Computed values

Crystal, Symmetry, System, Functional, Remark, Result
Al(CH3)3 adsorbate on Mo(110) precovered with acetylacetonate (acac) at an areal density of 2.3 nm⁻², -, "1.75 nm² cell, acac: acetylacetonate", optB88-vdW//rev-vdW-DF2, the same calculation in rev-vdW-DF2 missed its lab check on clean surfaces; an adsorbed state may be short-lived; the layer has a lower arrangement that the search missed; the clean surface's cell may differ in width, change in adsorption energy from the clean surface (positive if weaker) 0.84 eV
amorphous In-Zn mixed oxide with a molar In-to-Zn ratio of 1:2, -, "In atom (bonded to 5 O; to 6 O without the defect; 2.61 Å from the defect) at an O vacancy (charge 0; the missing O was bonded to 2 In and 2 Zn; nearest metals In at 1.7 Å, Zn at 2.1 Å, Zn at 2.4 Å, In at 2.6 Å and Zn at 3.2 Å)", r²SCAN, not checked against measurements; a learned potential made the glass; it may ionize in a larger cell; with the core hole its sign may differ, initial-state In 1s binding-energy shift (relative to its element's mean in the defect-free film) -0.12 eV; initial-state In 1s binding-energy shift (relative to the same atom without the defect) 0.23 eV
a shorted capacitor of wurtzite AlN (0001) between Ru(0001) electrodes, -, "8 cation planes thick, hcp Ru strained to fit the film, abrupt single-domain model, with 2/3 N added for each outermost cation at its top interface, at the top electrode", TASK on r²SCAN+rVV10 geometries, the same calculation in r2SCAN+rVV10 missed its lab check; includes any change in the interface's bonding, change in the electron barrier on polarization switching (pointing away from the electrode minus toward it) -1.27 eV
TaC, Fm-3m, "vacancy-assisted Sn migration, on Ta's site, paired with a vacancy of Ta", r²SCAN, not checked against measurements; activation energies built on it missed their lab check, migration barrier (in all three dimensions) 5.18 eV; top of the highest hop in which the guest moves (above the lowest guest-vacancy pair) 1.90 eV
"SiMe3(NHSiMe3) adsorbed on chlorinated rutile TiO2(110), with 2.6 terminal Cl and 2.6 bridging Cl per nm²", -, "coverage 0.87 per nm², intact", rev-vdW-DF2//r²SCAN+rVV10, not checked against measurements; depends on the slab's thickness, adsorption energy (negative if bound) -0.76 eV
Ga2O3 (amorphous), -, "Ga atom (bonded to 5 O; to 4 O without the defect; 3.11 Å from the defect) at an O vacancy (charge +2; the missing O was bonded to 4 Ga; nearest metals Ga at 2.0 Å, Ga at 2.1 Å, Ga at 2.5 Å, Ga at 2.7 Å and Ga at 3.1 Å)", LAK on r²SCAN geometries, such values missed their lab check; a learned potential made the glass, quadrupole coupling C_Q of ⁷¹Ga 12.8 MHz
monoclinic HfO2, P21/c, "Ba–W defect pair (BaHf–WHf), in its lowest form at each charge", HSE, the supercell may bias an open shell's anisotropy; its two charges lie on unlike sites or axes; not checked against measurements, transition level above the valence band top at a hydrostatic volume change of -1.5% (-1/-2) 4.027 eV; transition level above the valence band top at a hydrostatic volume change of +1.5% (-1/-2) 4.061 eV; transition level above the valence band top at +2% biaxial strain in the (001) plane (-1/-2) 3.880 eV; transition level above the valence band top at -1% strain under uniaxial stress along [100] (-1/-2) 4.077 eV; transition level above the valence band top at +1% strain under uniaxial stress along [100] (-1/-2) 3.995 eV
HfO2/SiO2 on Si(001), -, "O vacancy (charge +2; 0.1 Å into the amorphous SiO2 from the SiO2/HfO2 interface nearest the channel's upper face; nearest its centre are O at 1.7 Å, O at 2.3 Å and Hf at 2.3 Å) in a stack", PBEsol on HSE06 geometries, atoms' shifts narrowly missed their lab check; one small model of the interface; includes a wider rearrangement of the stack, "initial-state Si 2p binding-energy shift caused by the defect (one atom 2.9 Å from the defect's centre) 0.68 eV; initial-state O 1s binding-energy shift caused by the defect (mean over 2 atoms 3.0 Å from the defect's centre) 0.47 eV; initial-state O 1s binding-energy shift caused by the defect (one atom 3.3 Å from the defect's centre) 0.03 eV; initial-state O 1s binding-energy shift caused by the defect (one atom 3.4 Å from the defect's centre) 0.17 eV; initial-state Hf 4f binding-energy shift caused by the defect (one atom 3.7 Å from the defect's centre, the lower in value of 2 sorts there) 0.67 eV; initial-state Hf 4f binding-energy shift caused by the defect (one atom 3.7 Å from the defect's centre, the higher in value of 2 sorts there) 0.76 eV"